Simulation summary

r2SCAN run on A15 Nb₃Pt (space group Pm3̄n), Al_Pt defect, 1 in 8 finished: DOS within ~0.4 eV of E_F = 0.921 states/eV per atom
MGGAC run on Mg₄Bi₃ (space group I4̄3d) finished: DOS within ~0.4 eV of E_F = 0.502 states/eV per atom
HISS run on Ru3Ge (space group P63/mmc) (remark: doubtful: the average over energy may be far from the value at the Fermi level itself, and can even change the other way) finished: DOS within ~0.4 eV of E_F = 0.877 states/eV per atom
r2SCAN run on face-centered cubic metallic silver, Al_Ag defect, 1 in 27 (remark: doubtful) finished: DOS within ~0.4 eV of E_F = 0.309 states/eV per atom
OFR2 run on Y2BiO2 (space group I4/mmm), Hf substituting for Bi, 1 in 5 finished: DOS within ~0.4 eV of E_F = 0.203 states/eV per atom
BEEF-vdW run on AgSnF₆ (space group P1̄), neutral V_F defect (site 3 of 3), 32-atom cell finished: DOS within ~0.4 eV of E_F = 0.462 states/eV per atom
SCAN run on ordered Ta₀.₅Nb₀.₅N (space group P3̄m1) finished: DOS within ~0.4 eV of E_F = 0.263 states/eV per atom
PBEsol run on rock-salt indium monoarsenide, neutral Agᵢ defect, 32-atom cell (remark: doubtful) finished: DOS within ~0.4 eV of E_F = 0.488 states/eV per atom
PBEsol run on Sr4Cu3Ga (space group Pmm2), Pt substituting for Cu (site 2 of 3), 1 in 12 finished: DOS within ~0.4 eV of E_F = 0.651 states/eV per atom
PBEsol run on MgLa2Y (space group C2/m), neutral Y vacancy, 32-atom cell finished: DOS within ~0.4 eV of E_F = 1.259 states/eV per atom
PBEsol run on Ca6Mg5Al (space group C2/m) finished: DOS within ~0.4 eV of E_F = 0.747 states/eV per atom
rSCAN run on GeSiC₃ (space group Cm), Sn_C defect (site 6 of 6), 1 in 18 finished: DOS within ~0.4 eV of E_F = 0.097 states/eV per atom